CoNiCu (P3m1) by r²SCAN -> net spin moment 0.86 μB per atom
Cu2Co3Ni3 (P-4m2) by GGA-PBE -> net spin moment 0.87 μB per atom
chromium niobate (I-4m2), +3% biaxial (001) strain at constant perpendicular cell length by r²SCAN -> net spin moment 0.50 μB per atom
TaCo15Al4 (P4/mmm) by GGA-PBE -> net spin moment 0.87 μB per atom
Fe5CdO8 (F-43m), at 3 GPa by DFT-LDA -> net spin moment 0.92 μB per atom
Rb2OsCl3Br3 (Fmm2) by GGA-PBEsol -> net spin moment 0.22 μB per atom
FeMoPBi (Pm), on the lattice of FeMoPSb by r²SCAN -> net spin moment 0.36 μB per atom
Mn3NiN (Pm-3m), +1.5% uniaxial strain along [001] by DFT-LDA -> net spin moment 1.09 μB per atom
CoAg (Pm-3m) by r²SCAN -> net spin moment 0.98 μB per atom
alpha′-CoFe by GGA-PBE -> net spin moment 2.24 μB per atom [experiment: saturation moment per atom 2.5 μB (ordered CsCl type, 298 K, atomically ordered, approximate value)]
CoPdNi2 (I4/mmm) by GGA-PBE -> net spin moment 0.86 μB per atom
MnFePd3Ni3 (Amm2), (001) biaxial strain, ε = +3% by r²SCAN -> net spin moment 1.31 μB per atom
rutile vanadium dioxide (P4_2/mnm), under uniaxial strain of +3% in the [100] direction by GGA-PBEsol -> net spin moment 0.33 μB per atom
dimanganese antimonide (P4/nmm), antiferromagnetic order between adjacent (100) planes by WC -> net spin moment 0.00 μB per atom [experiment: Mn2Sb (tetragonal, P4/nmm): saturation moment per atom 0.627 μB]
Cu2SiO4 (I4_1/amd), (001) biaxial strain, ε = +2.4% by DFT-LDA -> net spin moment 0.00 μB per atom
Zr2Co21B6 (Fm-3m) by GGA-PBE -> net spin moment 0.69 μB per atom